DFT results

[HSE06 hybrid DFT] YBiCu2O4 (P-6m2), 2 + 2 superlattice: median ħω of optical transitions = 7.198 eV
[DFT (PBEsol)] K2HfH6 (P-62m), +0.5% biaxial strain in the (0001) plane (remark: without LO-TO splitting): top zone-centre optical mode = 1398 cm^-1
[optB88-vdW] NbCo₂Zn (Fm-3m, #225), under biaxial strain of -1.2% in the (001) plane: magnetization M = 0.21 μB per atom
[PET-OMat-S (machine-learned potential)] Al₇P₅As₂ (R3m, #160): Hill-averaged shear modulus G_H = 44.86 GPa, E_VRH = 112.8 GPa, elastic constant C11 = 145.5 GPa, elastic constant C12 = 47.92 GPa, elastic constant C13 = 38.72 GPa, elastic constant C33 = 156.0 GPa
[rVV10] Hf₅C (R-3m, #166): density of states N(E) averaged over approximately E_F ± 0.2 eV = 1.022 states/eV per atom, Hill-averaged shear modulus G_H = 58.28 GPa, E_VRH = 150.4 GPa, elastic constant C11 = 234.5 GPa, elastic constant C12 = 74.15 GPa, elastic constant C13 = 58.12 GPa
[PET-OMat-S (machine-learned potential)] Ta₅Ru (Cmmm, #65): atomic volume = 17.4 Å³/atom
[revPBE0] Ba₃HfZr₂O₉ (P-3m1, #164): calculated lowest direct band-gap energy E_dir = 5.869 eV
[r2SCAN meta-GGA] Au2ZnGeTe4 (I-42m): heat of formation = -0.14 eV atom⁻¹
[DFT-LDA] La₂YInN (P4/mmm, #123) (remark: doubtful: the cell and its end members may not have kept one structure): mixing energy relative to La₃InN and Y₃InN in the Pm-3m structure = 36.85 meV per atom
[OFR2] Sc2GeSe (R-3m), +3.38% shear strain between [0001] and [1-100]: density of states N(E) averaged over approximately E_F ± 0.2 eV = 0.182 states/eV per atom, average v_F = 5.414 10⁵ m/s, E_strained − E_unstrained = 4.780 meV per atom, shear stress component = 2.328 GPa
[DFT (PBEsol)] Ti₃Mo₂Rh (P4/mmm, #123): elastic constant C33 = 317.6 GPa, elastic constant C44 = 42.47 GPa, isotropically averaged Drude plasma energy = 5.628 eV, in-plane Drude plasma frequency = 6.209 eV, Drude ħω_p (c-axis component) = 4.233 eV, ⟨ρλ⟩ (orientational average) = 7.387 10⁻¹⁶ Ω m²
[r2SCAN meta-GGA] MgInBr2Cl (P4/mmm), +3% uniaxial strain along [110] (remark: without LO-TO splitting): top zone-centre optical mode = 334 cm^-1
[PET-OMAD-S (machine-learned potential)] LaYGa₂In₂ (P-3m1, #164): Hill-averaged shear modulus G_H = 31.43 GPa, E_VRH = 79.83 GPa, elastic constant C11 = 121.0 GPa, elastic constant C12 = 38.04 GPa, elastic constant C13 = 47.90 GPa, elastic constant C33 = 53.93 GPa
[DFT-LDA] CaLaAgCu (F-43m, #216): heat of formation = -0.18 eV atom⁻¹
[DFT (PBEsol)] Ta2CSn (R-3m): calculated band gap = 0.00 eV
[rVV10] WV₃S₆Te₂ (P3m1, #156): compression modulus = 49 GPa